When Na3Ag3Mn3Te5S in P3 (far pair) is calculated with GGA-PBEsol (remark: not the ground state), the net spin magnetisation per cell is 30 Bohr magnetons, the largest atomic spin magnetic moment is 4.244 Bohr magnetons and the pair interaction energy E_int (negative values indicate attraction) is -0.035 eV. When Pd substituting for Sb (site 2 of 2) in hexagonal GeSb4Te7 in P-3m1 (1 in 16) is calculated with r2SCAN meta-GGA (remark: doubtful: the moment doesn't fit the electron count, so bands are partly filled on this k-mesh), the net spin magnetisation per cell is 1.213 Bohr magnetons and the largest atomic spin magnetic moment is 0.434 Bohr magnetons. We ran DFT-LDA on Li at a substitutional site (Li_C) in rhombohedral graphite (C) (on 1 of 64 sublattice sites) (remark: doubtful: the moment doesn't fit the electron count, so bands are partly filled on this k-mesh) and found that its net spin magnetisation per cell is 1.539 Bohr magnetons and its largest atomic spin magnetic moment is 0.239 Bohr magnetons. When Nb substituting for Sn (Nb_Sn) in rock-salt SnTe in #225 (on 1 of 16 sublattice sites) is calculated with r2SCAN+rVV10, the net spin magnetisation per cell is 3 Bohr magnetons and the largest atomic spin magnetic moment is 2.240 Bohr magnetons. When Cd substituting for In (Cd_In) (6-fold site) in inverse spinel MgIn2O4 in #74 (on 1 of 8 sublattice sites) is calculated with DFT-LDA, the net spin magnetisation per cell is 0.999 Bohr magnetons and the largest atomic spin magnetic moment is 0.145 Bohr magnetons. When As substituting for S (As_S) (site 1 of 2) in monoclinic Cu2Ga2S3Te in #5 (on 1 of 12 sublattice sites) is calculated with GGA-PBEsol (remark: doubtful), the net spin magnetisation per cell is 0.205 Bohr magnetons and the largest atomic spin magnetic moment is 0.041 Bohr magnetons. When a neutral Zn-on-Bi antisite (site 1 of 2) in ZnBi2MnO6 in R3 (30-atom cell) is calculated with GGA-PBEsol, the net spin magnetisation per cell is 8 Bohr magnetons and the largest atomic spin magnetic moment is 2.393 Bohr magnetons. We ran r2SCAN meta-GGA on a neutral Tb vacancy in RbTbS2 in R-3m (28-atom cell) and found that its net spin magnetisation per cell is 38.99 Bohr magnetons and its largest atomic spin magnetic moment is 6.014 Bohr magnetons. When Fe substituting for Au (Fe_Au) in hexagonal NbAu2 in #191 (on 1 of 18 sublattice sites) is calculated with r2SCAN meta-GGA (remark: doubtful), the net spin magnetisation per cell is 1.766 Bohr magnetons. When a neutral vacant Fe site (Va_Fe) in xieite (FeCr2O4) (42-atom supercell) is calculated with r2SCAN+rVV10 (remark: doubtful: the moment doesn't fit the electron count, so bands are partly filled on this k-mesh), the net spin magnetisation per cell is 3.348 Bohr magnetons and the largest atomic spin magnetic moment is 3.712 Bohr magnetons. We ran r2SCAN+rVV10 on a neutral Mn-on-Ir antisite in MnIrPt2 in P4/mmm (32-atom cell) (remark: doubtful: the run may have ended in a false, metastable or unconverged electronic or spin state) and found that its net spin magnetisation per cell is 4.352 Bohr magnetons. We ran PBEsol+D3(BJ) on Pb substituting for Al (Pb_Al) (site 2 of 4) in trigonal Ga2Al4AsSb5 in #156 (on 1 of 16 sublattice sites) (remark: doubtful: the moment doesn't fit the electron count, so bands are partly filled on this k-mesh) and found that its net spin magnetisation per cell is 0.536 Bohr magnetons and its largest atomic spin magnetic moment is 0.054 Bohr magnetons. We ran r2SCAN meta-GGA on La substituting for Pu (La_Pu) in hexagonal PuCl3 in #176 (on 1 of 6 sublattice sites) and found that its net spin magnetisation per cell is 25 Bohr magnetons and its largest atomic spin magnetic moment is 4.997 Bohr magnetons. We ran DFT-LDA on In substituting for Ti (In_Ti) in cubic Ba2ZrTiO6 in #225 (on 1 of 4 sublattice sites) (remark: doubtful) and found that its net spin magnetisation per cell is 0.032 Bohr magnetons and its largest atomic spin magnetic moment is 0.002 Bohr magnetons. When Rh substituting for Ni (Rh_Ni) in wolframite-type NiMoO4 (on 1 of 4 sublattice sites) is calculated with r2SCAN meta-GGA (remark: not the ground state), the net spin magnetisation per cell is 5 Bohr magnetons and the largest atomic spin magnetic moment is 1.619 Bohr magnetons. When a neutral vacant Co site (Va_Co) in tetragonal CsCoC4O4 in #82 (40-atom supercell) is calculated with PBEsol+U, the net spin magnetisation per cell is 1 Bohr magnetons and the largest atomic spin magnetic moment is 0.033 Bohr magnetons.